bare Ru(0001), reaction HfCl4 → HfCl3* + Cl* at a full inhibitor layer of hexafluoroacetylacetone (enol) (bound by Hhfac → C5HO2F6* + ½ H2; 2.5 per nm²), 1.57 nm² cell, gas at 10 Pa by transition-state theory on optB88-vdW//r2SCAN+rVV10 (remark: not checked against measurements; from a constrained structure, not a true saddle; the inhibitors move aside, over an unknown barrier; the product can fall back, so it assumes a further step that takes 1 s; the top may be a constrained point on the way into the layer; with estimated vibrations) → log10 of the net rate per site in s⁻¹, ignoring competing reactions (150 °C) -8.2, log10 of the net rate per site in s⁻¹, ignoring competing reactions (250 °C) -9.2, log10 of the net rate per site in s⁻¹, ignoring competing reactions (350 °C) -9.8